Computed values

1. Sb5 Sc6 Se1 (C2/m), (010) slab, Sc2Sb2-terminated, with Sc2SbSe beneath: r2SCAN γ_surf 1.1 J/m²
2. Al1 Ge1 P1 Sr2 (P21/m), (10-1) slab, Ge-terminated, with Sr beneath: r2SCAN+rVV10 γ_surf 0.7 J/m²
3. ordered CdTe0.5S0.5 (I-42d), (001) slab, terminated by a half-occupied layer of Cd, with TeS beneath: r2SCAN+rVV10 γ_surf 0.5 J/m²
4. Sr1 Zn11 (I41/amd), (210) slab, terminated by a half-occupied layer of Zn, with Zn and 3 Zn beneath: r2SCAN γ_surf 1.0 J/m²
5. Cu1 Y1 Zn1 (C2/m), (20-1) slab, Y-terminated, with Zn beneath: r2SCAN γ_surf 1.1 J/m²
6. O1 Sc3 (P63/mcm), (10-10) slab, Sc-terminated, with ScO beneath: r2SCAN γ_surf 1.5 J/m²
7. LaPdO3 (Pnma), (100) surface, ending in 2 O over La: r2SCAN γ_surf 0.9 J/m²
8. Ba1 Se3 Ta1 (P63/mmc), (10-10) slab, Se-terminated, with Ba beneath: r2SCAN+rVV10 γ_surf 0.4 J/m²
9. CaZnSn (P63mc), (10-10) surface, ending in half a plane of Ca over ZnSn: r2SCAN γ_surf 1.0 J/m²
10. Ag2 F4 Pd1 (I4/mmm), (101) slab, AgF2-terminated, with Pd beneath: r2SCAN γ_surf 0.2 J/m²
11. Na4P4O8N4H4·2H2O (C2/c), (100) slab, terminated by a half-occupied layer of Na2H2, with O beneath: r2SCAN γ_surf 0.4 J/m²
12. Ho2Al (Pnma), (001) surface, ending in Ho over Al: r2SCAN γ_surf 1.3 J/m²